Calculated properties

Task: estimate the optB88-vdW result for SnPtTe4 (space group P-3m1, no. 164).
Answer: softest optical mode frequency at q = 0 (negative if unstable) 29.35 cm^-1

Q: What does GFN1-xTB (tight binding) give for 4H-Ge?
A: The softest optical mode frequency at q = 0 (negative if unstable) is 41.65 cm^-1.

Task: estimate the EAM (force field) result for Fe3Co4Pt5 (space group Pmmm).
Answer: softest optical mode frequency at q = 0 (negative if unstable) 64.93 cm^-1

Q: What does DFT (PBEsol) give for AuPd2 (space group P-3m1, no. 164)?
A: The softest optical mode frequency at q = 0 (negative if unstable) is 69.82 cm^-1.